Calculated properties

DFT (r2SCAN) run on ScTiRe (I4mm, No. 107) finished: ΔE_f = -0.19 eV per atom
r2SCAN+rVV10 run on CsTl₂Br₃ (P3̄m1, No. 164) finished: ΔE_f = -1.31 eV per atom
DFT (r2SCAN) run on TaNiIr₂ (P4/mmm, No. 123) finished: average volume per atom = 14.1 A^3/atom
DFT (PBE) run on KSr₃VAs₄ (R3m, No. 160) finished: ΔE_f = -0.77 eV per atom
hybrid DFT (HSE06) run on Li₂LuYF₈ (I4̄, No. 82) finished: computed electronic band gap = 10.13 eV
hybrid DFT (HSE06) run on LuYTaVO₈ (P2, No. 3) finished: computed electronic band gap = 3.79 eV
a test of r2SCAN's magnetic order (no splitting calculated) run on CaIrO₄ (P2₁/c, No. 14) finished: mean AM spin splitting at the HSE06 level = 0.000 eV
DFT (r2SCAN) run on Mo₂ZnN (P6₃mc, No. 186) finished: B_0 = 216 GPa
HSEsol run on NaBeSb (P6̄m2, No. 187) finished: computed electronic band gap = 0.43 eV
hybrid DFT (HSE06) run on NaCu2VSe4 (P1) finished: computed direct band gap = 1.59 eV
r2SCAN+rVV10 run on KCu2TaSe4 (Ama2) finished: magnetic moment per atom = 0.00 μ_B/atom
DFT (r2SCAN) run on MnCoGe₄ (Aea2, No. 41) finished: average volume per atom = 15.6 A^3/atom